- germanium selenide (GeSe) (space group Pmmn, no. 59): r2SCAN+rVV10 maximum zone-centre phonon frequency ω_max of the modelled cell 150.5 cm⁻¹
- Al2SeSI2 (space group P-1): BEEF-vdW (remark: without LO-TO splitting) highest-frequency Γ mode without LO–TO splitting 443 cm⁻¹
- InAlB2P4 (space group Pmm2): PBEsol (remark: without LO-TO splitting) highest-frequency Γ mode without LO–TO splitting 652 cm⁻¹
- BrCuI₅Na₂Y (space group P1, no. 1): PET-OMat-S (machine-learned potential) lowest ω_opt(Γ) (< 0 if imaginary) 27.97 cm⁻¹